crystal	case	method	remark	result
amorphous TiO2 with 4.1 OH per nm²	reaction O-H* + Ru(EtCp)2 → O-Ru(EtCp)* + EtCpH (Ru(EtCp)2 = bis(ethylcyclopentadienyl)ruthenium) at a full inhibitor layer of butylphosphonic acid (bound by BuPO3H2 + OH* → PC4H10O3* + H2O; 3.4 per nm²), 1.46 nm² cell, gas at 10 Pa	transition-state theory on rev-vdW-DF2//r²SCAN+rVV10	not checked against measurements; from a constrained structure, not a true saddle; its electronic state is in doubt; one patch of a glass that a learned potential made; the final products' energy is unknown; with estimated vibrations	log10(net TOF / s⁻¹) at 150 °C, without competing reactions -100.3; log10(net TOF / s⁻¹) at 250 °C, without competing reactions -81.4; log10(net TOF / s⁻¹) at 350 °C, without competing reactions -68.6
wurtzite AlN	cadmium-on-aluminum substitution (CdAl), spin magnetic moments of 2 and 1 μB in charge states +1 and 0, respectively	HISS	such barriers missed their lab check, and real ones can be far lower	Marcus barrier for hole capture in charge state 0 0.00 eV